Calculated properties

Calculations on charge-compensated Sc-doped tetragonal Hf0.5Zr0.5O2 (P42/nmc) with Sc on 6.25% of cation sites and vacancies on 1.56% of O sites (polar-phase (111) in-plane lattice, ε_∥ = +3%, this phase in its lowest-energy epitaxial orientation, single quasirandom Hf15Zr15Sc2O63 supercell) with r²SCAN (remark: the same calculation in r2SCAN+rVV10 missed its lab check; the tetragonal cell is distorted, and is tetragonal only on average) yield a relative energy with respect to the ferroelectric Pca2_1 film of -3.8 meV per formula unit. Calculations on the etch step (*C)3SiH + I(g) → (*C)3Si• + HI(g) (I• taking H) on H-terminated 4H-SiC(0001) (one H per surface Si atom) (in-plane cell area of 0.98 nm²) with r2SCAN+rVV10 (remark: on the hexagonally stacked one of this polytype's two terraces) yield a Δμ per cell along the outward normal (final minus initial surface, any gaseous product removed) of -0.01 e Å. With transition-state theory on optB88-vdW//r2SCAN+rVV10, we obtain for the reaction Mo(PhEt)2 → C16H19Mo* + H* (by C-H scission; Mo(PhEt)2 = bis(ethylbenzene)molybdenum) at a full inhibitor layer of pyridine (bound by pyridine → C5H4N* + ½ H2; 4.6 per nm²) on bare molybdenum(110) (1.54 nm² slab cell, gas phase at 10 Pa) (remark: not checked against measurements; a structure isn't fully relaxed; assumes that the H is carried off; with estimated vibrations) a log10 of the net turnover frequency in s⁻¹ at 150 °C, neglecting competing reactions of -12.4, a log10 of the net turnover frequency in s⁻¹ at 250 °C, neglecting competing reactions of -10.4 and a log10 of the net turnover frequency in s⁻¹ at 350 °C, neglecting competing reactions of -9.1. With harmonic transition-state theory on RPBE//rev-vdW-DF2, we obtain for the reaction CH3CH2OH* + N(CH3)2* → HN(CH3)2* + CH3CH2O* on W(110) a log10 k_fwd (s⁻¹ per site, unit coverages) at 200 °C of 8.4, a log10 k_fwd (s⁻¹ per site, unit coverages) at 300 °C of 9.2, a log10 k_fwd (s⁻¹ per site, unit coverages) at 400 °C of 9.7 and a log10 of the site-normalized backward rate constant in s⁻¹ at unit coverages, 300 °C of 3.6. With rev-vdW-DF2, we obtain for HF adsorbed on Co(0001) (remark: this method missed its lab check on binding energies) a harmonic-oscillator adsorption free energy at 10 Pa, 200 °C of 0.72 eV, a harmonic-oscillator adsorption free energy at 10 Pa, 300 °C of 0.90 eV and a harmonic-oscillator adsorption free energy at 10 Pa, 400 °C of 1.07 eV. Calculations on the gas-phase dissociative electron attachment e⁻ + P(tBu)Cl2 → PCl2⁻ + tBu with B2GP-PLYP-D3(BJ)//ωB97X-D3(BJ) (remark: not checked against measurements) yield a 0 K thermochemical threshold energy of 1.20 eV. Calculations on the reaction O-H* + Ru(tmm)(CO)3 → O-Ru(CO)3(tmm·H)* (Ru(tmm)(CO)3 = tricarbonyl(trimethylenemethane)ruthenium) at a full inhibitor layer of 3-hexyne (bound by hexyne + H* → C6H11*; 2.8 per nm²), less one molecule per cell, on model native oxide of Cu: Cu2O(100), bridging OH coverage 5.6 per nm² (supercell area of 1.43 nm²) with r2SCAN+rVV10 yield a Bader partial charge on the reacting O atom in the transition-state structure of -1.13 e, a Bader partial charge on the reacting H atom in the transition-state structure of 0.45 e, a Bader partial charge on the reacting Ru atom in the transition-state structure of 1.01 e and a Bader partial charge on the reacting C atom in the transition-state structure of -0.19 e. Calculations on an isolated K⁰–Mo⁰ atom pair (lowest electronic state found, relative to the separated-atom limit) with scalar-relativistic LDA (remark: not checked against measurements) yield an interaction potential at an internuclear distance of 0.6 Å of 823.4 eV, an interaction potential at an internuclear distance of 0.7 Å of 501.8 eV, an interaction potential at an internuclear distance of 0.8 Å of 309.2 eV, an interaction potential at an internuclear distance of 0.9 Å of 189.6 eV, an interaction potential at an internuclear distance of 1 Å of 120.4 eV and an interaction potential at an internuclear distance of 1.1 Å of 78.75 eV. With r2SCAN+rVV10, we obtain for the reaction Si-O + HF → Si-F + H-O of one molecule with one Si-O bond in amorphous SiOC (9 at.% C, no H, modeled as Si42C10O64) (initial state with the molecule beside one typical 1.6 Å bond, which joins the target Si (neighbors: 3 O, 1 C) to the leaving O (neighbors: 2 Si, bond angle 131°)) (remark: the glass is a bond-switching model) a net atomic charge on the attacked Si (Bader) of 3.14 e, a q_Bader(leaving O) of -1.63 e, a Bader charge q of the F from the incoming molecule of -0.77 e and a net Bader charge on the transferring H of 0.74 e. With PBEsol on r2SCAN geometries, we obtain for amorphous Ru50Ta50 with one tantalum atom removed (averaged over sites) (remark: not checked against measurements; a learned potential made the glass; only 2 sites gave a value; sites were chosen for an easy hop of the host's atom) an activation barrier for an adjacent Ta atom to fill the vacancy of 0.74 eV. Calculations on the aqueous cleavage of the Si-Cl bond of Si(OSiH3)3-Cl (a cluster model of SiO2 with leftover Cl) by water (helped by HF) (3 further explicit waters, etchant at 1 mol/L, associative path) with PBE0-D3(BJ)/SMD//B3LYP-D4 (remark: this method missed its lab check) yield a ΔG‡(25 °C, largest rise from reactants or any earlier minimum) of 62.6 kJ/mol and a log10 of the pseudo-first-order Eyring rate constant per bond in s⁻¹ at 25 °C and 1 mol/L etchant of 1.8. With HISS, we obtain for a Si vacancy near the interface of SiO2 on the polar faces of 4H-SiC (3.8 Å into the 4H-SiC from interface 2, the C face, (000-1), of 4H-SiC against SiO2, at a site bonded to 4 C) (remark: one site in one model; the same calculation in HSE06 missed its lab check) a U_eff (q = -2) of 0.50 eV and a U_eff (q = -3) of 0.57 eV.